Computed values

Formula, System, Theory, Remark, Separation between the Si under attack and the departing O [angstrom], d(Si–O) between the attacked atom and the O from the molecule [angstrom], Separation between the incoming molecule's O and the transferred H [angstrom], Internuclear distance r from the migrating H to the leaving-group O [angstrom]
"SiO2 (amorphous, ordinary density, from bond switching)", "reaction Si-O + H2O → Si-OH + H-O of one molecule with one Si-O bond, reaction product at one 1.62 Å bond chosen for a low-energy saddle point, where the attacked Si had 4 O neighbours and the leaving O had 2 Si, its other bond lying at 122° to this one", r²SCAN+rVV10, the glass is a bond-switching model; the attacked bond doesn't fully break, 1.85, 1.68, 2.07, 0.99